Crystal & Space group & Case & Method & Formation energy [eV] \\
\hline
rock-salt YBi & Fm-3m & neutral Y vacancy, 32-atom cell, Y-rich & MACE-MPA-0 (machine-learned potential) & 3.5 \\